Calculated properties

RPBE on rescaled r2SCAN geometries gives Pt on one Ni site paired with O displaced from the center of a second, vacant Ni site in nickel monosilicide [Pnma] (MnP-type structure, 96-site supercell, pair separation 2.98 Å (ideal site separation 3.85 Å), 2 shared host neighbours, O coordinated by 3 Si) (remark: not checked against measurements; may include binding to the vacancy beside O; the interaction reaches far, so further shells and periodic images may matter) a binding energy (positive if they attract) of 0.040 eV.
DFT-r2SCAN gives the Si_Ru–Si_Ru defect pair in elemental ruthenium [P6_3/mmc] (pair at r = 5.02 Å, sites 5.06 Å apart in the undistorted lattice, 1 matrix atom neighbouring both, periodic cell of 96 sites) (remark: this method missed its lab check on indium's pairs in Cu and Ag; the interaction reaches far, so further shells and periodic images may matter) a binding energy (positive if they attract) of 0.089 eV.
PBEsol on rescaled r2SCAN geometries predicts that the Cu_Mo-N_i pair in molybdenum [Im-3m] (cell with 108 lattice sites, defect–defect distance 3.52 Å, 2 bridging host atoms, N 6-fold coordinated to Mo) (remark: not checked against measurements; the interaction reaches far, so further shells and periodic images may matter) has a binding energy (positive if they attract) of 0.228 eV.
RPBE on rescaled r2SCAN geometries gives a pair of hydrogen and nitrogen interstitials in iridium [Fm-3m] (108-site supercell, H–N distance 2.20 Å, no shared host neighbors, H coordinated by 3 Ir and N by 4 Ir) (remark: not checked against measurements) a binding energy (positive if they attract) of 0.067 eV.
PBEsol on rescaled r2SCAN geometries predicts that the Ti_Al-B_i pair in aluminium [Fm-3m] (separated by 4.46 Å, 1 host atom adjacent to both, 6 Al around B, 108-site supercell) (remark: not checked against measurements; the interaction reaches far, so further shells and periodic images may matter; may not be converged with the k-mesh) has a binding energy (positive if they attract) of 0.100 eV.
PBEsol on rescaled r2SCAN geometries gives the Rh_Cu-H_i pair in copper [Fm-3m] (separated by 4.00 Å, 1 host atom adjacent to both, 6 Cu around H, 108-site supercell) (remark: not checked against measurements) a binding energy (positive if they attract) of 0.025 eV.
RPBE on rescaled r2SCAN geometries predicts that the C-O pair (C off-centre on a vacant Ni site and O off-centre on a vacant Ni site) in NiAl [Pm-3m] (CsCl type structure, 108-site supercell, 2.73 Å apart, on lattice sites 2.86 Å apart, sharing no host neighbours, C beside 1 Ni and 4 Al, O beside 4 Al) (remark: not checked against measurements; the lone C has another site of nearly the same energy; may include binding to the vacancies beside the guests) has a binding energy (positive if they attract) of 1.219 eV.